{"formula": "SrPdCuGe2", "sg": "I-4m2", "case": "at 4 GPa", "xc": "r²SCAN", "unit-cell edge length a [Å]": 4.273, "lattice parameter c [Å]": 10.08, "crystal density [g cm⁻³]": 7.269, "avg. NN distance rNN [Å]": 2.636, "minimum distance from Cu to its nearest neighbors [Å]": 2.476, "maximum distance from Cu to its first-shell neighbors [Å]": 2.476}
{"formula": "FeCu4S4", "sg": "I-42m", "case": "ε_[001] = +1%, uniaxial", "xc": "r²SCAN", "unit-cell edge length a [Å]": 5.314, "lattice parameter c [Å]": 10.63, "crystal density [g cm⁻³]": 4.847, "avg. NN distance rNN [Å]": 2.293, "minimum distance from S to its nearest neighbors [Å]": 2.286, "maximum distance from S to its first-shell neighbors [Å]": 2.303}